{"compound": "Si", "system": "Ga_Si defect, net charge -1 e", "method": "r²SCAN", "distance from Ga to Si (the 4 nearest Si) [Å]": 2.38, "stretching force constant between Ga and Si (the 4 nearest Si) [eV/Å²]": 7.1}